DFT results

With DFT (PBEsol), we obtain for the band of the Si-O stretch of OH bonded to Si (mixed with the bend of OH bonded to Si; motion of the slab's own bonds; 6 modes per cell) at the reacting site before the step La-O-H* + HfCl4 → La-O-HfCl3* + HCl (earlier: LaCp3 binds at O-H and loses Cp as CpH, then H2O replaces the grafted group's Cp with OH, releasing CpH (twice)) on α-cristobalite SiO2(101) with 4.9 single silanols per nm² (1.6 nm² cell) (remark: not checked against measurements; other bonds also changed, which the equation doesn't show; rough, from few k-points) an IIR per cell (in-plane, x + y) of 670 km/mol.